Computed values

## VAl$_{12}$ (space group No. 204)
LDA results
density of states within about 0.4 eV of the Fermi level: 0.513 states/eV per atom